DFT results

| Crystal | Space group | System | Functional | Remark | Result | measured |
|---|---|---|---|---|---|---|
| rutile tungsten(IV) oxide | P4_2/mnm, tetragonal | - | PBE | - | bulk modulus 291 GPa | - |
| ZrHf2S4Se2 | - | free-standing 2D crystal | r2SCAN | - | lattice constant a 3.702 Å; lattice constant b 19.20 Å; mean distance to the nearest neighbour 2.570 Å; height between the outermost atoms 3.160 Å; shortest distance from S to its first shell of neighbours 2.536 Å; longest distance from S to its first shell of neighbours 2.570 Å | - |
| CrTiCN | Cm | - | PET-OMat-S (machine-learned potential) | - | bulk modulus 219 GPa | - |
| BeCl2 | Fm-3m | - | r2SCAN+D3(BJ) | - | energy relative to the Ibam structure 1128 meV/atom | - |
| cubic RuNi2Ga intermetallic | Fm-3m, cubic | - | PBE | - | net moment 0.30 μB/atom | - |
| trigonal aluminum indium gallium oxide AlInGa2O6 | P-3m1, trigonal | biaxially strained by +1.5% in the (10-10) plane | PBEsol | - | mean electron mass 0.22 m_e | - |
| trigonal NiAgAl3 intermetallic | P3m1, trigonal | biaxially strained by +2.4% in the (0001) plane | r2SCAN+rVV10 | - | density of states within about 0.4 eV of the Fermi level 0.203 states/eV per atom; energy relative to the unstrained cell 14.66 meV/atom; mean in-plane stress, positive in tension 6.129 GPa | - |
| orthorhombic zirconium hafnium oxide ZrHf3O8 | Pmm2, orthorhombic | - | PBE | - | theoretical smallest direct gap 4.697 eV | - |
| MoCo | P4/mmm | - | PBE | doubtful | density of states within about 0.2 eV of the Fermi level 0.616 states/eV per atom | - |
| monoclinic W4SSe6Te | Cm, monoclinic | biaxially strained by -0.75% in the (100) plane | rev-vdW-DF2 | - | volume 20.7 Å³/atom | - |
| tetragonal hafnium nitride Hf4N3 | I4/mmm, tetragonal | uniaxial [001] strain of -0.75% | PBEsol | - | mean transverse strain 0.172 % | - |
| hexagonal Ge3Si3N8 | P-6, hexagonal | biaxially strained by +1.6% in the (0001) plane | PET-OMat-S (machine-learned potential) | - | energy relative to the unstrained cell 8.035 meV/atom; mean in-plane stress, positive in tension 6.867 GPa | - |
| monoclinic cobalt nickel germanide CoNi3Ge4 | Pm, monoclinic | uniaxial [001] strain of -1% | PBEsol | - | volume 13.0 Å³/atom | - |
| ScGaAlN3 | I4mm | -2% biaxial strain in the (001) plane | LDA | - | theoretical smallest direct gap 0.582 eV | - |
| tetragonal zinc gallium sulfide (ZnGa2S4) | P-42m, tetragonal | - | PBEsol | - | static permittivity 9.6 | - |
| YMnSe3 | P63/mmc | - | PBE | - | net moment 0.80 μB/atom | - |
| trigonal trimagnesium diphosphide (Mg3P2) | P-3m1, trigonal | - | PET-MAD-S 1.6 (machine-learned potential) | - | energy of formation -0.79 eV/atom | Mg3P2 (Ia-3): formation enthalpy = -464.6 kJ/mol (298 K, relative to white phosphorus) |
| monoclinic Fe2CoNi intermetallic | P2/m, monoclinic | - | SCAN | - | net moment 1.98 μB/atom | - |
| trigonal hafnium niobium carbide Hf3Nb3C4 | P3m1, trigonal | under 16 GPa | PBEsol | - | volume 12.9 Å³/atom | - |
| orthorhombic AuAg2In2 intermetallic | Aea2, orthorhombic | - | PBEsol | doubtful | density of states within about 0.2 eV of the Fermi level 0.377 states/eV per atom | - |
| WSTe | P3m1 | on the lattice of HfSTe | rVV10 | - | mean Fermi velocity 1.544 10⁵ m/s | - |
| hexagonal CSiO4 | P-6m2, hexagonal | - | HSE06 | - | theoretical smallest direct gap 7.409 eV | - |
| monoclinic MoReS2Se2 | Pm, monoclinic | - | PBE+D3(BJ) | - | energy of formation -0.58 eV/atom | - |
| GaAlO3 | Cm | +0.75% biaxial strain in the (001) plane | PBEsol | - | lattice constant a 12.13 Å; lattice constant b 3.006 Å; lattice constant c 5.716 Å; density 4.754 g/cm³; mean distance to the nearest neighbour 1.831 Å; shortest distance from Al to its first shell of neighbours 1.780 Å | - |